When SiC (P-4m2) (+0.5% biaxial strain in the (001) plane) is calculated with LDA, the mean density of states in a window of roughly ±0.2 eV centred on EF is 0.255 states/eV per atom, the strain energy per atom is 0.476 meV/atom and the avg. in-plane stress (+ = tension) is 1.545 GPa.
We ran HSE06 on VMoNi8 (P4/m) (+0.8% [100] uniaxial strain) and found that its mean density of states in a window of roughly ±0.2 eV centred on EF is 0.566 states/eV per atom, its strain energy per atom is 0.277 meV/atom and its tension-positive uniaxial stress is 1.345 GPa.